Q: What does HSE06 give for a pair made of F substituting for O and N substituting for O in HfZrO4 (Pc) (polar orthorhombic phase, Hf and Zr in alternate (001) planes, charge -1, spin 1/2, on the O site with 1 Hf and 2 Zr at a mean 2.11 Å and the O site with 2 Hf and 2 Zr at a mean 2.19 Å, about C1 symmetry, nucleus: Zr with 6 O at 2.11 to 2.41 Å and 1 F at 2.17 Å, with the most spin) (remark: hardly checked against measurements for such a metal; much of the isotropic part may be the PAW potential's error; the isotropic part is numerically unsure by about 3 MHz; the orbital term is left out, and may be large; the isotropic part lacks core polarization)?
A: The a_iso(⁹¹Zr) is 81.3 MHz.

Task: estimate the HSE06 result for a pair made of C substituting for O and Y substituting for Zr in m-ZrO2 (charge +2, spin 1/2, on the O site with 3 Zr at a mean 2.09 Å, about C1 symmetry, nucleus: Zr with 6 O at 2.07 to 2.24 Å and 1 C at 2.31 Å, 2.31 Å from the atom with the most spin) (remark: the isotropic part is numerically unsure by about 3 MHz; the isotropic part lacks core polarization).
Answer: a_iso(⁹¹Zr) -13.9 MHz